crystal & system & method & remark & static relative permittivity ε$_r$ (lowest principal value) & second-largest eigenvalue of the total (electronic + ionic) dielectric tensor & largest principal zero-frequency dielectric constant \\
\hline
rs-CaO (16-f.u. supercell, 2 Ca replaced with Ba) & one quasi-random cell, stress-free, space group Fmmm, pseudocubic axes a ≤ b ≤ c, single domain at 0 K and fixed strain & PBEsol & the same calculation in r2SCAN+rVV10 missed its lab check & 22.2 & 26.2 & 28.5 \\